Computed values

[HSE06] N dangling bond (backed by two Si) with added CH3 near the interface of Si4O5N2 on Si(001), within non-crystalline Si4O5N2, 4.5 Å from interface no. 2 (remark: one site in one model; the site was built around H, so may be tight; a lower structure may be missing; not checked against measurements): binding energy (positive if bound) relative to a free CH3 radical, charge 0 before and after = 3.63 eV, Eb (positive = bound) vs. free CH3 radical, EF = E_VBM of Si = 3.29 eV, binding energy (positive if bound) relative to a free CH3 radical, Fermi level at mid-gap of Si = 2.72 eV, Eb relative to an isolated CH3 radical (positive if bound), EF at the conduction-band minimum of Si = 2.16 eV